Calculated properties

According to r²SCAN, an In atom (bonded to 6 O; 3.85 Å from the defect) at an O vacancy holding one H (charge +1; as H on metal; the missing O was bonded to 1 In and 3 Zn; nearest metals Zn at 1.9 Å, Zn at 2.3 Å, In at 2.6 Å, Zn at 2.9 Å and Ga at 3.2 Å) in amorphous InGaZnO4 (cooled at 270 K/ps) (remark: such values missed their lab check, which had only other elements; a learned potential made the glass; includes a lasting rearrangement of the glass) has a ¹¹⁵In NQCC (C_Q) of 253 MHz and an asymmetry parameter of the nuclear quadrupole interaction of 0.46.